At the DFT-r2SCAN level, Sc$_{5}$PtAg$_{4}$ (space group P4/mmm, No. 123) shows a G$_{Hill}$ of 39.21 GPa, an E$_{Hill}$ of 103.8 GPa, a C$_{11}$ of 140.9 GPa, a C$_{12}$ of 77.38 GPa, a C$_{13}$ of 77.98 GPa and a C$_{33}$ of 132.5 GPa. According to SevenNet-0+D3(BJ) (machine-learned potential), AsOF (space group P2$_{1}$/c, No. 14) has a G$_{Hill}$ of 9.03 GPa, an E$_{Hill}$ of 22.73 GPa, a ΔE relative to P21 of -17.91 meV per atom and a VRH Poisson's ratio of 0.259. At the PET-MAD-S 1.6 (machine-learned potential) level, LiAgBa$_{2}$Te$_{2}$F$_{2}$ (space group P$\bar{4}$m2, No. 115) shows a G$_{Hill}$ of 22.40 GPa, an E$_{Hill}$ of 56.88 GPa, a C$_{11}$ of 82.48 GPa, a C$_{12}$ of 17.76 GPa, a C$_{13}$ of 31.09 GPa and a C$_{33}$ of 50.11 GPa. According to PET-OMat-S (machine-learned potential), In$_{2}$Al$_{3}$PAs$_{4}$ (space group Imm2, No. 44) has a G$_{Hill}$ of 33.78 GPa, an E$_{Hill}$ of 85.65 GPa, a VRH Poisson's ratio of 0.268, a Vickers hardness H$_{V}$ from an empirical formula of 5.101 GPa, a longitudinal wave velocity of the polycrystalline aggregate of 5.016 km/s and a transverse wave speed c$_{T}$ in a polycrystalline solid of 2.826 km/s. At the MACE-MPA-0 (machine-learned potential) level, Ti2Co4AgIr (space group P4/mmm) shows a G$_{Hill}$ of 92.40 GPa, an E$_{Hill}$ of 241.1 GPa, a C$_{11}$ of 297.9 GPa, a C$_{12}$ of 130.6 GPa, a C$_{13}$ of 181.1 GPa and a C$_{33}$ of 274.5 GPa. According to SevenNet-0 (machine-learned potential), CoCu (space group C2, No. 5) has a G$_{Hill}$ of 47.02 GPa, an E$_{Hill}$ of 128.7 GPa, a VRH Poisson's ratio of 0.369, a longitudinal wave velocity of the polycrystalline aggregate of 5.043 km/s, a transverse wave speed c$_{T}$ in a polycrystalline solid of 2.299 km/s and a θ$_{D}$ from elastic constants of 342.5 K. At the SevenNet-0 (machine-learned potential) level, BaSrSbI (space group R3m) shows a G$_{Hill}$ of 13.04 GPa, an E$_{Hill}$ of 34.26 GPa, a C$_{11}$ of 55.65 GPa, a C$_{12}$ of 23.00 GPa, a C$_{13}$ of 21.65 GPa and a C$_{33}$ of 37.65 GPa. According to SevenNet-0 (machine-learned potential), Pt$_{8}$Al (space group I4/mmm, No. 139) has a G$_{Hill}$ of 34.24 GPa, an E$_{Hill}$ of 97.47 GPa, a C$_{11}$ of 264.7 GPa, a C$_{12}$ of 176.9 GPa, a C$_{13}$ of 197.7 GPa and a C$_{33}$ of 231.3 GPa. According to DFT-PBEsol, Ca$_{3}$SnSe$_{4}$ (space group P4/mmm, No. 123) has a G$_{Hill}$ of 31.82 GPa, an E$_{Hill}$ of 79.55 GPa, a C$_{11}$ of 96.64 GPa, a C$_{12}$ of 46.16 GPa and a C$_{13}$ of 17.56 GPa. According to PET-OMAD-S (machine-learned potential), Hf5W4 (space group I4/mmm) has a G$_{Hill}$ of 47.36 GPa, an E$_{Hill}$ of 127.6 GPa, a C$_{11}$ of 197.9 GPa, a C$_{12}$ of 111.6 GPa, a C$_{13}$ of 106.4 GPa and a C$_{33}$ of 212.3 GPa. At the SevenNet-l3i5+D3(BJ) (machine-learned potential) level, Hf$_{3}$GeO$_{8}$ (space group I$\bar{4}$2m, No. 121) (on the lattice of Hf3SiO8) shows a G$_{Hill}$ of 48.97 GPa, an E$_{Hill}$ of 137.5 GPa, a C$_{11}$ of 379.6 GPa, a C$_{12}$ of 227.7 GPa, a C$_{13}$ of 147.1 GPa and a C$_{33}$ of 350.0 GPa. At the PET-MAD-S 1.6+D3(BJ) (machine-learned potential) level, NaCd$_{2}$InS$_{4}$ (space group I$\bar{4}$2m, No. 121) shows a G$_{Hill}$ of 11.12 GPa, an E$_{Hill}$ of 31.07 GPa, a C$_{11}$ of 64.19 GPa, a C$_{12}$ of 46.90 GPa, a C$_{13}$ of 47.18 GPa and a C$_{33}$ of 50.63 GPa.